phonons alone in r²SCAN, at 300 K gives La₂MgSi₂Te₂ (P3̄m1, #164) a mean free path of electrons at 300 K in r2SCAN of 7.6 nm.

phonons alone in r²SCAN, at 300 K gives NiAlSi (F4̄3m, #216) a mean free path of electrons at 300 K in r2SCAN of 14.2 nm.